Computed values

| compound | space group | method | ΔEg (DFT, original phase → rock salt) [eV] | ΔV/V0 (original phase → B1) [%] |
|---|---|---|---|---|
| MgPo | P63mc | the relaxation of a second structure type (r2SCAN) | -1.31 | -21.8 |